DFT results

[r2SCAN+rVV10] Cd5HgSe4Te2 (space group P3m1): energy of formation = -0.55 eV per atom
[r2SCAN] Ag5F4Br (space group I4/m): energy of formation = -1.03 eV per atom
[LDA] CdIn2PbCl6 (space group R3) (remark: doubtful: it includes the strain energy of another functional's geometry): energy of formation = -1.06 eV per atom
[SevenNet-0 (machine-learned potential)] Ca2GePd4Sb2Si (space group Amm2): energy of formation = -0.74 eV per atom
[rMS-RPBEl] OSr3Zn (space group Pm-3m): energy of formation = -0.98 eV per atom
[HSE06] CdPb2Sn3Te6 (space group C2/m): energy of formation = -0.35 eV per atom
[HSE06] BaPtO3 (space group Cmcm): energy of formation = -1.44 eV per atom
[PBEsol] CdCl3Fr (space group P63/mmc): energy of formation = -1.53 eV per atom
[r2SCAN] ClI2Rb3 (space group P-3m1): energy of formation = -1.96 eV per atom
[LDA] NbTaZn2 (space group P4/mmm): energy of formation = -0.06 eV per atom
[r2SCAN+SOC] Ca3PbSe6Sn2 (space group C2/m): energy of formation = -1.39 eV per atom
[PBEsol] Cd2Hg5Te7 (space group R3m): energy of formation = -0.21 eV per atom
[OFR2] GeSiTi2 (space group Cmmm): energy of formation = -0.49 eV per atom
[BEEF-vdW] CaInLiZr (space group F-43m): energy of formation = 0.00 eV per atom
[r2SCAN] NiRu3Ti2 (space group R-3m): energy of formation = -0.24 eV per atom
[HSE06] IrTi5 (space group P4/mmm): energy of formation = -0.36 eV per atom